Computed values

IrGaS in Pmn2_1; r2SCAN meta-GGA; lowest optical phonon at the zone centre (negative if imaginary): 96.59 cm⁻¹
Co4Rh in I4/m, +2% biaxial strain in (001), no Poisson relaxation; GGA-PBEsol; lowest optical phonon at the zone centre (negative if imaginary): 152.7 cm⁻¹
ordered Hg0.5Zn0.5Se0.75Te0.25 in Cm, lattice parameters set to Cd2Zn2Se3Te values; GGA-PBEsol; lowest optical phonon at the zone centre (negative if imaginary): 21.20 cm⁻¹
BaPbSe2 in P4/mmm; WC; lowest optical phonon at the zone centre (negative if imaginary): -34.56 cm⁻¹